Simulation summary

- amorphous SiO₂ with 4.1 OH/nm², reaction [C5H13O2Si]* + Ru(chd)(CO)3 → [C5H13O2Si]Ru(chd)(CO)2* + CO (Ru(chd)(CO)3 = tricarbonyl(1,3-cyclohexadiene)ruthenium) at a full inhibitor layer of trimethoxy(propyl)silane (bound by Si(nPr)(OMe)3 + H* → SiC5H13O2* + CH4O; 2.8 per nm²), 1.45 nm² supercell, gas pressure 10 Pa: transition-state theory on ωB97M-V//r²SCAN+rVV10 (remark: not checked against measurements; an unconfirmed saddle; one patch of a glass that a learned potential made; the slab has a lower form; with estimated vibrations) Arrhenius activation energy of the surface reaction starting from the adsorbed state at 250 °C 1.78 eV, log10[k(250 °C)/s⁻¹] for the adsorbed precursor state reacting -3.2, log10 k_r (reverse reaction, k_r in s⁻¹) at 250 °C 7.3, log10 of the reactive sticking coefficient at 250 °C -16.0
- bare TiN(100) surface, reaction [CH3O]* + Mo(NtBu)2(NMe2)2 → NMe2* + [CH3O]Mo(NtBu)2(NMe2) (Mo(NtBu)2(NMe2)2 = bis(tert-butylimido)bis(dimethylamido)molybdenum) at a full inhibitor layer of trimethoxy(propyl)silane (bound by Si(nPr)(OMe)3 → SiC5H13O2* + CH3O*; 1.7 per nm²), less one molecule per cell,, 1.78 nm² supercell, gas pressure 10 Pa: transition-state theory on optB88-vdW//r²SCAN+rVV10 (remark: not checked against measurements; from a constrained structure, not a true saddle; the constraint may raise the top; the products lie above the transition state; with estimated vibrations) Arrhenius activation energy of the surface reaction starting from the adsorbed state at 250 °C 0.79 eV, log10[k(250 °C)/s⁻¹] for the adsorbed precursor state reacting 5.5, log10 of the reactive sticking coefficient at 250 °C -9.9